Simulation summary

compound & symmetry & case & method & remark & result & experimental value \\
\hline
alpha-Si3N4 & P31c & interstitial Mn & DD-RSH-CAM & a lower state may be missing; less sure for a partly filled d or f shell; this method missed its lab check & charge-state transition level (2+/+) referenced to the VBM 4.90 eV; charge-state transition level (2+/+) under the CBM 2.35 eV; charge-state transition level (+/−) referenced to the VBM 5.67 eV; charge-state transition level (+/−) under the CBM 1.58 eV & - \\
m-hafnia & - & Se substitutional on O, lowest-energy configuration for each charge state & r2SCAN & one charge would lose its carrier to a band; not checked against measurements & acceptor ionization energy (0/−) 4.66 eV; dε(0/-1)/dP, referenced to the VBM 20 meV/GPa; pressure coefficient of E$_C$ − ε(0/-1) -15 meV/GPa & - \\
GaAl$_7$N$_8$ & Cm & Ta substitutional on Al, ordered alloy, Wyckoff position 4b, coordinated by 4 N at an average distance of 1.89 Å & DD-RSH-CAM & spin-orbit coupling matters here, and is left out; less sure for a partly filled d or f shell & charge-state transition level (2+/+) referenced to the VBM 3.81 eV; charge-state transition level (2+/+) under the CBM 2.18 eV; charge-state transition level (+/0) referenced to the VBM 4.52 eV; donor ionization energy (+/0) 1.46 eV & - \\
gallium(III) nitride & - & W interstitial & DD-RSH-CAM & a lower state may be missing; spin-orbit coupling matters here, and is left out; less sure for a partly filled d or f shell; an unsure finite-size correction; this method missed its lab check & charge-state transition level (5+/4+) referenced to the VBM 0.66 eV; charge-state transition level (5+/4+) under the CBM 2.98 eV & - \\
IGZO & P2/m & Ir substitutional on Ga, cation-ordered structure, total magnetic moment 1 μB for q = +3 and 0 μB for q = +2 & HSE06 & - & charge-state transition level (3+/2+) referenced to the VBM 0.07 eV; charge-state transition level (3+/2+) under the CBM 2.95 eV & - \\
4H-silicon carbide & - & Al substitutional on Si, at the h site of Si, total magnetic moment 1 μ_B for q = 0 and 0 μ_B for q = -1 & HSE06 & - & acceptor ionization energy (0/−) 0.12 eV; charge-state transition level (0/−) under the CBM 3.02 eV & SiC (4H, P63mc): defect level above the valence band = 220 meV (for Al, acceptor, average level), defect level above the valence band = 201 meV, or 0.201 eV (for Al, 298 K, acceptor, cubic site) \\
monoclinic zirconium dioxide & P2$_1$/c & Cd substitutional on Zr & DD-RSH-CAM & - & charge-state transition level (0/2−) referenced to the VBM 1.95 eV; charge-state transition level (0/2−) under the CBM 4.34 eV & - \\
Se_W defect in freestanding single-layer 2H-WSe$_2$ at +2% biaxial strain & - & - & HSE06 & such values missed their lab check & charge-state transition level (+/0) referenced to the VBM 0.20 eV; donor ionization energy (+/0) 1.59 eV; absolute (+1/0) transition level (vacuum level = 0) -5.36 eV; acceptor ionization energy (0/−) 1.33 eV; charge-state transition level (0/−) under the CBM 0.46 eV; absolute (0/-1) transition level (vacuum level = 0) -4.23 eV & - \\
HfSiO4 & I41/amd & Mg on Hf's site & DD-RSH-CAM & - & charge-state transition level (0/2−) referenced to the VBM 2.28 eV; charge-state transition level (0/2−) under the CBM 6.59 eV & - \\
Sb adsorbed on free-standing monolayer 1T-PtS$_2$ & - & - & r²SCAN+rVV10 + SOC & such values missed their lab check & acceptor ionization energy (0/−) 1.24 eV; charge-state transition level (0/−) under the CBM 0.77 eV; absolute (0/-1) transition level (vacuum level = 0) -5.36 eV & - \\
2H-WS2 & P63/mmc & Sn on S's site & DD-RSH-CAM & - & acceptor ionization energy (0/−) 0.67 eV; charge-state transition level (0/−) under the CBM 0.95 eV; charge-state transition level (−/2−) referenced to the VBM 1.13 eV; charge-state transition level (−/2−) under the CBM 0.49 eV & - \\
corundum (aluminum oxide) & - & F interstitial & r²SCAN with HSE06 band edges & a lower state may be missing; an unsure finite-size correction; the carriers may be the host's own; a charge may not be stable; the host's gap may be too narrow; the carriers probably lie mostly on the host's atoms & charge-state transition level (3+/2+) referenced to the VBM 0.56 eV; charge-state transition level (3+/2+) under the CBM 7.55 eV & - \\
zinc-blende boron nitride & - & vacancy–C defect pair (V$_{\mathrm{N}}$–C$_{\mathrm{N}}$), lowest-energy configuration for each charge state & HSE06 & not checked against measurements & charge-state transition level (2+/+) referenced to the VBM 1.18 eV; dε(+2/+1)/dP, referenced to the VBM -15 meV/GPa; pressure coefficient of E$_C$ − ε(+2/+1) 19 meV/GPa & - \\
silicon & - & Re interstitial, net spin moment: 0 μB for charge +1, 1 μB for charge 0 & r2SCAN & this method missed its lab check & charge-state transition level (+/0) referenced to the VBM 0.49 eV; donor ionization energy (+/0) 0.28 eV & Si (Fd-3m): defect level below the conduction band = 0.35 eV (for Re, donor, interstitial, DLTS), defect level below the conduction band = 0.35 eV (for Re, donor, probably interstitial) \\
HZO & P2$_1$ & Ti interstitial, atomically ordered alloy & r²SCAN with HSE06 band edges & a lower state may be missing; less sure for a partly filled d or f shell; the host's gap may be too narrow & charge-state transition level (3+/2+) referenced to the VBM 3.28 eV; charge-state transition level (3+/2+) under the CBM 2.42 eV & - \\
Be substitutional at the In site of freestanding single-layer InSe & - & - & r²SCAN+rVV10 & such values missed their lab check & charge-state transition level (+/0) referenced to the VBM 0.70 eV; donor ionization energy (+/0) 1.37 eV; absolute (+1/0) transition level (vacuum level = 0) -5.57 eV; acceptor ionization energy (0/−) 1.03 eV; charge-state transition level (0/−) under the CBM 1.04 eV; absolute (0/-1) transition level (vacuum level = 0) -5.24 eV & - \\